With MACE-MPA-0 (machine-learned potential), we obtain for NaLiNi2O4 (space group P2/m) a lowest zone-center optical phonon frequency (negative if imaginary) of 165.6 cm⁻¹.
With r2SCAN meta-GGA, we obtain for CuAu-ordered Ga2PAs (space group P-4m2) a cell volume per atom of 21 Å³ per atom.